Computed values

formula & symmetry & system & theory & remark & result \\
\hline
MgAu2AgAl2 & P-3m1 & - & hybrid DFT (HSE06) & doubtful: it includes the strain energy of another functional's geometry & formation enthalpy -0.38 eV per atom \\
tetragonal V₅Se₄ & I4/m, No. 87 & - & vdW-DF2 & - & average DOS within approximately ±0.4 eV of the Fermi level 0.730 states/eV per atom \\
trigonal Fe₄MoTa(101̄0) surface & P3̄m1, No. 164 & slab thickness = 12.1 Å & DFT (PBEsol) & doubtful & average DOS within approximately ±0.2 eV of the Fermi level 1.325 states/eV per atom; spin polarization ratio near the Fermi energy -6.10 %; largest local magnetic moment (spin contribution) 2.276 μB \\
triclinic Nb₂CuO₆(100) surface & P1̄, No. 2 & slab thickness = 3.6 Å & r2SCAN+D3(BJ) & not the ground state & largest local magnetic moment (spin contribution) 0.677 μB \\
trigonal Hf₃S₂SeTe₃ & P31m, No. 157 & 2D sheet, thickness 1 layer & sX-LDA & - & computed Eg (direct) 0.889 eV \\
cubic Zn₇V & Fm3̄m, No. 225 & chromium substituting for vanadium (Cr_V), on 1 of 4 sublattice sites & DFT (r2SCAN) & doubtful: the cells may be in different spin or electronic states, so their differences needn't come from the stated change & lattice volume change on a per-atom basis 1.826 % \\
orthorhombic ordered GaAs₀.₇₅Sb₀.₂₅ & C222₁, No. 20 & sulfur substituting for arsenic (S_As) (site 1 of 2), on 1 of 12 sublattice sites & DFT-LDA & - & computed energy gap between occupied and unoccupied states 0.000 eV \\
hexagonal CuYbSb(112̄0) surface & P6₃mc, No. 186 & slab thickness = 4.5 Å & DFT (PBEsol) & - & EA 3.28 eV \\
tetragonal GaN & P4₂/mnm, No. 136 & manganese substituting for gallium (Mn_Ga), on 1 of 16 sublattice sites & DFT (PBEsol) & - & total magnetic moment per cell 4 μB; largest local magnetic moment (spin contribution) 3.164 μB \\
tetragonal Pt₂CoZr & P4/mmm, No. 123 & iridium substituting for platinum (Ir_Pt), on 1 of 16 sublattice sites & PBEsol+DMFT & - & largest screened d-shell local moment in the paramagnetic phase 0.649 μB; largest unscreened (instantaneous) d-shell local moment 1.537 μB \\
hexagonal SnYMg₁₄ & P6̄m2, No. 187 & neutral vacant magnesium site (Va_Mg) (next to 10 Mg and 2 Y), 32-atom host supercell & DFT-LDA & - & average DOS within approximately ±0.4 eV of the Fermi level 0.540 states/eV per atom \\
BaAu2Ga2 & P4/nmm & - & BEEF-vdW & - & average DOS within approximately ±0.4 eV of the Fermi level 0.567 states/eV per atom \\